DFT results

According to r²SCAN, CaFe2AsN [Cmcm] has a net magnetic moment μ of 0.00 Bohr magnetons per atom.
According to r²SCAN, Au<sub>2</sub>PtMn<sub>6</sub> [Fmmm] has a net magnetic moment μ of 0.00 Bohr magnetons per atom.
According to r2SCAN+rVV10, MnCu<sub>2</sub>S<sub>2</sub> [P-3m1] has a net magnetic moment μ of 0.00 Bohr magnetons per atom.
At the r²SCAN level, Pt<sub>4</sub>PdLi<sub>4</sub>O<sub>12</sub> [C2/c] shows a net magnetic moment μ of 0.00 Bohr magnetons per atom.
At the r²SCAN level, Sn<sub>3</sub>Rh<sub>8</sub>Li<sub>4</sub> [Pm-3m] shows a net magnetic moment μ of 0.00 Bohr magnetons per atom.
According to r2SCAN+D4, BiLuCl<sub>6</sub> [P2<sub>1</sub>/m] has a net magnetic moment μ of 0.00 Bohr magnetons per atom.
According to r²SCAN, LiGaO2 [P41212] has a net magnetic moment μ of 0.00 Bohr magnetons per atom.
According to r²SCAN, La3NiGe5 [R32] has a net magnetic moment μ of 0.00 Bohr magnetons per atom.
According to r²SCAN, WBeBa<sub>2</sub>O<sub>6</sub> [Fm-3m] has a net magnetic moment μ of 0.00 Bohr magnetons per atom.
At the r2SCAN+D3 level, Gd<sub>2</sub>TeS<sub>2</sub> [P-3m1] shows a net magnetic moment μ of 0.00 Bohr magnetons per atom.
At the r²SCAN level, BaAl2O(BO3)2 [Cm] shows a net magnetic moment μ of 0.00 Bohr magnetons per atom.
At the HSE level, AgMgF3 [R-3] shows a net magnetic moment μ of 0.00 Bohr magnetons per atom.
According to r2SCAN+rVV10, GeTe<sub>2</sub>O<sub>6</sub> [P2<sub>1</sub>/c] has a net magnetic moment μ of 0.00 Bohr magnetons per atom.
According to r²SCAN, elpasolite BiNaRb<sub>2</sub>F<sub>6</sub> has a net magnetic moment μ of 0.00 Bohr magnetons per atom.
At the r2SCAN+rVV10 level, Ca3CdS4 [Pmmm] shows a net magnetic moment μ of 0.00 Bohr magnetons per atom.
According to r²SCAN, TaOsK<sub>2</sub>O<sub>6</sub> [P4/mmm] has a net magnetic moment μ of 0.00 Bohr magnetons per atom.